Simulation summary

Task: estimate the ωB97M-V//r2SCAN+rVV10 result for the etch step (*O)2Si(OH)2 + HF(g) + HF(g) → (*O)2SiF(OH) + HF(g) + H2O(g) (HF replacing OH, with a second HF as the proton's relay) on OH-covered SiO$_2$ (0001) surface (α-quartz model) with 9.7 silanediol-type hydroxyls per nm², counted as OH (1.44 nm² cell) (remark: r2SCAN+rVV10 missed its lab check on barriers).
Answer: activation energy E$_a$, referenced to the adsorbed state 0.82 eV

Task: estimate the r2SCAN+rVV10 result for a free-standing (101) film of 8 cation layers cut from non-polar orthorhombic (Pbcn) HfO2 (indexed on a 4.9 × 5.7 × 5.2 Å cell, with 2 H2O taken up on each face per 41 Å² cell) (remark: the same calculation in HSE06 missed its lab check; sensitive to the arrangement of H; the k-mesh can miss a band edge).
Answer: E$_{vac}$ − E$_{VBM}$(bulk) averaged over both surfaces 7.11 eV